Computed values

Crystal; Space group; Case; Functional; Result
NbNaO2; #194; -; r2SCAN; "shear modulus of elasticity 112 GPa; modulus of elasticity 273 GPa"
Nd2Ru2SnC; Immm; (001) surface; RPBE; nitrogen adsorption energy calculated with the RPBE functional 0.06 eV
Ac2TeO6; #150; -; r2SCAN; computed band gap 3.3 eV
B2 ruthenium monosilicide; -; compare: structure; RPBE against the same structure; RPBE energy relative to the lower-energy structure reported for its trial 11 meV/atom
AlMg3P3; #186; -; r2SCAN; "density ρ 2.27 g/cm^3; decomposition energy ΔE_d (compound minus competing phases) 133 meV/atom; cohesive energy per atom 3.37 eV per atom"
monolayer Pt skin over 1 ML of Rh on Pt(111); -; -; VASP (RPBE); "minimum exchange energy with the second layer 0.30 eV; overpotential for ORR 0.620 V; η(HER) 0.09 V; electrode potential for dissolution 1.37 V"
GaAs grown in a hydrogen ambient (10^−1 bar, 720 °C, anion share 0.4) with Be at a doping level of 10^16.6 cm⁻³ and given a post-growth anneal at 550 °C; -; -; VASP (PBEsol with hybrid band edges); "decimal logarithm of the hole number density per cubic centimetre 16.59; decimal logarithm of the compensation charge density in cm⁻³ 12.63; μ − μ_sat -1.21 eV"
V3WB4; Amm2; -; r2SCAN; ΔH_f -0.8 eV per atom
HfCaSiO5; #15; -; r2SCAN; "density ρ 5.35 g/cm^3; decomposition energy ΔE_d (compound minus competing phases) 7 meV/atom; cohesive energy per atom 6.88 eV per atom"
Ce2CsN3; #164; -; r²SCAN+rVV10; "density ρ 6.69 g/cm^3; decomposition energy ΔE_d (compound minus competing phases) 8 meV/atom; cohesive energy per atom 5.26 eV per atom"
BaSn2; P-3m1; -; PBE; net magnetization 0.0 μ_B/atom
Al5Mo; #167; -; r2SCAN; ΔH_f -0.3 eV per atom